DFT results

At the harmonic transition-state theory on RPBE//rev-vdW-DF2 level, the reaction Ir(EtCp)(cod)* → Ir(cyclo[CCH2CH2CHCHCH2CH2CH])(EtCp)* + H* on Ir(211) precovered with 5.5 H per nm² (1.82 nm² cell, cod: 1,5-cyclooctadiene) (remark: an adsorbate's ring lies on the surface, and has nearly left its metal; the barrier may be far too high, as the path may not begin at the reactant's lowest pose; may be too fast, as any rise to the separated fragments isn't counted; the reactant is unbound in this method, so this means little) shows a log10(kf/s⁻¹) at 200 °C of 6.7, a log10(kf/s⁻¹) at 300 °C of 7.9 and a log10(kf/s⁻¹) at 400 °C of 8.7.

At the harmonic transition-state theory on rev-vdW-DF2 level, the reaction Ru(cymene)(chd)* → Ru(cyclo[CH2CHCHCHCHCH])(cymene)* + H* on Ru(10-15) precovered with 5.9 O per nm² (1.69 nm² cell, chd: 1,3-cyclohexadiene, cymene: p-cymene) (remark: this method missed its lab check on clean surfaces' barriers; the layer rearranges into a higher form than its reference, and a lower one may exist; an adsorbate's ring lies on the surface, and has nearly left its metal; an adsorbed state may be short-lived; it may split as it lands; the barrier may be far too high, as the path may not begin at the reactant's lowest pose; the search may have missed a lower arrangement of the layer; may be too fast, as any rise to the separated fragments isn't counted) shows a log10(kf/s⁻¹) at 200 °C of 7.5, a log10(kf/s⁻¹) at 300 °C of 8.6 and a log10(kf/s⁻¹) at 400 °C of 9.4.

At the harmonic transition-state theory on rev-vdW-DF2 level, the reaction HCOOH* → HCO* + OH* on Rh(211) precovered with 1.7 (Cp) per nm² (1.78 nm² surface supercell) (remark: this method missed its lab check on clean surfaces' barriers; the search may have missed a lower arrangement of the layer) shows a log10(kf/s⁻¹) at 200 °C of 5.8, a log10(kf/s⁻¹) at 300 °C of 6.9, a log10(kf/s⁻¹) at 400 °C of 7.7 and a lg(k_rev/s⁻¹) at 300 °C, site-normalised, unit coverages of 1.8.

At the harmonic transition-state theory on r2SCAN+rVV10//rev-vdW-DF2 level, MoO2Cl2* dissociation to MoOCl2* + O* on CH3/Mo(110) with 3.6 CH3 species/nm² (1.12 nm² surface supercell) (remark: the same calculation in rev-vdW-DF2 missed its lab check on clean surfaces' barriers; may be too fast, as any rise to the separated fragments isn't counted) shows a log10(kf/s⁻¹) at 200 °C of 11.0, a log10(kf/s⁻¹) at 300 °C of 11.3, a log10(kf/s⁻¹) at 400 °C of 11.5 and a log10 of the reactive sticking coefficient at 300 °C, neglecting site blocking by the layer of 0.0.